Calculated properties

Task: estimate the r2SCAN+U result for a random alloy of Ni0.25Fe0.75WO4 (P2/c).
Answer: cell volume per atom 11 Å^3/atom

Q: What does DFT-r2SCAN give for HfZrAu (I4mm)?
A: The cell volume per atom is 21 Å^3/atom.

Q: What does r2SCAN+rVV10 give for a random substitutional alloy of W0.875Cr0.125Te2 (P63/mmc)?
A: The cell volume per atom is 26 Å^3/atom.

Task: estimate the DFT-r2SCAN result for Ca7NbSi2N9 (P21/m).
Answer: cell volume per atom 14 Å^3/atom

Q: What does r2SCAN+rVV10 give for YZrSb (I4/mmm)?
A: The cell volume per atom is 25 Å^3/atom.

Q: What does DFT-r2SCAN give for a random substitutional alloy of Mg0.65Zn0.35WO4 (P2/c)?
A: The cell volume per atom is 11 Å^3/atom.

Q: What does r2SCAN+rVV10 give for SbPO4 (P21/m)?
A: The cell volume per atom is 13 Å^3/atom.

Q: What does r2SCAN+rVV10 give for a random substitutional alloy of CdSnAs1.5P0.5 (I-42d)?
A: The cell volume per atom is 27 Å^3/atom.

Q: What does DFT-r2SCAN give for Sc5SiSe5 (C2/m)?
A: The cell volume per atom is 22 Å^3/atom.

Q: What does r2SCAN+rVV10 give for La2Cr2Si2C (I4/mmm)?
A: The cell volume per atom is 18 Å^3/atom.

Q: What does r2SCAN+rVV10 give for KTl2NbO4 (Pmn21)?
A: The cell volume per atom is 22 Å^3/atom.

Q: What does r2SCAN+rVV10 give for IrTeSe4 (C2/m)?
A: The cell volume per atom is 23 Å^3/atom.

Task: estimate the DFT-r2SCAN result for Zr3AlC2 MAX phase.
Answer: cell volume per atom 16 Å^3/atom

Q: What does r2SCAN+U give for a random substitutional alloy of Ni0.5Mg0.5WO4 (P2/c)?
A: The cell volume per atom is 11 Å^3/atom.

Q: What does r2SCAN+rVV10 give for Zn2TeSe (P-4m2)?
A: The cell volume per atom is 25 Å^3/atom.

Task: estimate the DFT-r2SCAN result for TiNiP (Pnma).
Answer: cell volume per atom 12 Å^3/atom

Task: estimate the DFT-r2SCAN result for Sc2GeN (R-3m).
Answer: cell volume per atom 15 Å^3/atom

Q: What does DFT-r2SCAN give for a random alloy of GaP0.364As0.636 (F-43m)?
A: The cell volume per atom is 22 Å^3/atom.

Task: estimate the DFT-r2SCAN result for a random alloy of In0.967B0.033N (P63mc).
Answer: cell volume per atom 15 Å^3/atom

Task: estimate the DFT-r2SCAN result for a random substitutional alloy of Cu2Zn0.5Fe0.5SiS4 (Pmn21).
Answer: cell volume per atom 18 Å^3/atom

Task: estimate the DFT-r2SCAN result for a random substitutional alloy of La0.875Y0.125ScO3 (Pnma).
Answer: cell volume per atom 13 Å^3/atom

Q: What does DFT-r2SCAN give for a random substitutional alloy of Cd0.625Zn0.375GeP2 (I-42d)?
A: The cell volume per atom is 21 Å^3/atom.

Q: What does DFT-r2SCAN give for a random alloy of Hf2Si0.75Ni0.25 (I4/mcm)?
A: The cell volume per atom is 18 Å^3/atom.

Q: What does DFT-r2SCAN give for a random substitutional alloy of Ni0.75Zn0.25Pt (P4/mmm)?
A: The cell volume per atom is 13 Å^3/atom.